DFT results

Task: estimate the HSE result for Na2BeP2O7 (space group C2).
Answer: calculated bandgap energy 6.77 eV

Q: What does r²SCAN+rVV10 give for GaSCl (space group Pca2_1)?
A: The average volume per atom is 23.6 Å3/atom.

Q: What does r²SCAN+rVV10 give for CaTe (space group Pm-3m)?
A: The magnetic moment is 0.00 Bohr magnetons per atom.

Task: estimate the a learned potential, on a structure that the potential relaxed and DFT didn't result for Ca5Ti5Ge2F38 (space group P-1).
Answer: volume of the MLFF-optimized structure without DFT optimization 15.24 Å3/atom, MLIP formation energy (MLIP-relaxed structure, no DFT relaxation) -3.590 eV atom⁻¹ and MLIP energy above competing phases (MLIP-relaxed structure, no DFT relaxation) -2 meV atom⁻¹

Q: What does r²SCAN give for ThOs2B2 (space group I4/mmm)?
A: The ρ_calc is 13.70 g/cc, the decomposition energy (negative if stable) is 127 meV atom⁻¹, the atomisation energy per atom is 7.36 eV atom⁻¹ and the Fermi-level density of states is 0.37 per eV per atom.

Q: What does r²SCAN give for Li2AlBS4 (space group I-4)?
A: The calculated bandgap energy is 3.50 eV.

Q: What does r²SCAN linear response, Monte Carlo give for Ni11Fe4S16 (space group P-3m1) (transition: Curie)?
A: The TC from linear-response Jij is 652 K.

Task: estimate the GGA-PBE result for CaPdSn (space group Pnma).
Answer: E_f -0.80 eV atom⁻¹